Computed values

formula; space group; system; method; remark; result; experimental value
K2LiScI3Br3; Cm; -; PET-OMat-S (machine-learned potential); -; ΔEf -1.6 eV per atom; -
PtGaSi; P4/nmm; -; SevenNet-0 (machine-learned potential); doubtful: it relaxed to a cell whose proportions differ from the given one's by over 8%; min. optical phonon freq. at Γ (imag. as negative) 73.26 cm-1; -
HfAuAl; F-43m; -; DFT-LDA; without LO-TO splitting; top zone-centre optical mode 265 cm-1; -
V3B4; Immm; +1% uniaxial strain along [100]; DFT (PBEsol); -; min. optical phonon freq. at Γ (imag. as negative) 251.8 cm-1; -
La3FeRu2Co6; C2/m; -; r²SCAN-L; doubtful: it includes the strain energy of another functional's geometry; ΔEf -0.1 eV per atom; -
Ag2GaAlO4; P-6m2; -; DFT (r2SCAN); -; volume per atom 11 A^3/atom; -
MgCd3Hg2Te6; P3m1; +3.6% [1-100] uniaxial strain, lateral dimensions fixed; DFT (r2SCAN); without LO-TO splitting; top zone-centre optical mode 250 cm-1; -
NaAuC2; P-6m2; -; DFT (r2SCAN); -; computed band gap Eg 2.1 eV; -
Al5N2P3; R3m; under uniaxial strain of -2.4% in the [11-20] direction; DFT (r2SCAN); doubtful: the gap is so narrow that the bands may be crossed or inverted; computed band gap Eg 0.0 eV; -
Ta3Co4Rh; Cmmm; -; DFT (PBEsol); -; volume per atom 13 A^3/atom; -
YZr4O9; P1; P = 5 GPa; DFT (PBEsol); -; min. optical phonon freq. at Γ (imag. as negative) 109.8 cm-1; -
BaZrO3; I4/mcm; [110]–[001] shear strain: +3%; hybrid DFT (HSE06); -; computed minimum direct energy gap 4.623 eV; unstrained BaZrO3 (cubic perovskite, Pm-3m): smallest direct gap 5.3 eV (Gamma-Gamma)
AgCuCdGeS4; I-4; -; PBE0-1/3; -; volume per atom 21 A^3/atom; -
Be2ZnHgS4; P-42m; biaxially strained by +1% in the (001) plane, cell otherwise fixed; DFT (r2SCAN); without LO-TO splitting; top zone-centre optical mode 523 cm-1; -
Zn3NCl2I; Pm; -; r²SCAN+rVV10; -; min. optical phonon freq. at Γ (imag. as negative) 55.95 cm-1; -
MgPtCuPb; F-43m; -; DFT (r2SCAN); -; volume per atom 18 A^3/atom; -